formula  space group  functional  Hubbard-I promotion energy of an f electron into empty conduction states [eV]
EuSb2O4Br  P4/mmm  PBEsol  7.7
Eu2O2S  P-3m1  PBEsol  7.8